B3LYP-D3(BJ) saddle energies with OrbMol vibrations in transition-state theory run on SnMe(NMe2)2(N1CCC1), 200 °C finished: log10 selectivity towards oxide = 8.27
the learned potential PET-MAD (on structures that it relaxed and DFT didn't) run on Li3(SO4)Cl (space group P4/nmm), ion: Li, by: vacancy finished: activation energy for Li vacancy hopping (machine-learned force field) = 0.13 eV, E_m(V_Li) for 3D percolation (MLIP) = 0.33 eV